formula & space group & system & theory & remark & result \\
\hline
MgY3O & R-3m & Cd substituting for Mg, 1 in 7 & PBEsol & - & density of states within about 0.4 eV of the Fermi energy 0.712 states/eV per atom \\
CdAlAsSe(112̄0) & R3m, No. 160 & 6.2 Å thick layer & PBEsol+D3 & doubtful: it includes the strain energy of another functional's geometry & surface energy σ 0.79 J/m² \\
TiGa₆AlAs₈ & P1, No. 1 & two widely spaced dopants & r2SCAN & - & shortest Ti–Ti distance 3.863 Å \\
Ti2InN & R-3m & Al substituting for In, 1 in 7 & r2SCAN+SOC & - & substitutional energy -0.13 eV \\
BaMg₂O₃ & Immm, No. 71 & - & HSE06 & - & theoretical max. energy gap near EF 4.736 eV; theoretical energy gap between occupied and unoccupied states 4.736 eV \\
Cd₆SnO₈ & Fm3̄m, No. 225 & neutral hydrogen interstitial, supercell size: 30 atoms, reference: pure elements & PBEsol & doubtful & formation enthalpy -0.14 eV \\
BaFeAl₃ & Pm3̄m, No. 221 & neutral carbon interstitial, periodic cell with 35 atoms & r2SCAN & - & max. displacement of host atoms 0.220 Å \\
TiAu8 & I4/mmm & neutral Au vacancy (next to 11 Au and 1 Ti), 27-atom cell & r2SCAN+SOC & - & density of states within about 0.4 eV of the Fermi energy 0.643 states/eV per atom \\
CaIn2TiO6 & R3 & neutral In-on-Ca antisite, 40-atom cell, from the pure elements & N12 & doubtful: it includes the strain energy of another functional's geometry & formation enthalpy 4.19 eV \\
Cs2CuAuCl6 & I4/mmm & (100) surface, 14.2 Å film & HSE06 & - & surface energy σ 0.09 J/m² \\
BaSr₅Sn₂Te₈ & Amm2, No. 38 & - & PBEsol & - & average volume per atom 36.0 Å^3/atom \\
Rb₂LaOsO₆ & Fm3̄m, No. 225 & scandium atom occupying a lanthanum lattice site, 1/4 substitution & r2SCAN & - & substitutional energy 1.04 eV \\